Computed values

amorphous-phase InGaZnO4, Ga atom (bonded to 4 O; 3.30 Å from the defect) at interstitial H (charge -1; as H on metal; nearest metals Zn at 1.8 Å, In at 1.8 Å, In at 2.6 Å, In at 3.2 Å and Ga at 3.3 Å)
functional: r2SCAN
remark: such values missed their lab check; a learned potential made the glass; usually not the lowest form at this charge; includes a lasting rearrangement of the glass
quadrupole coupling C_Q of ⁷¹Ga: 22.0 MHz
field-gradient asymmetry η: 0.49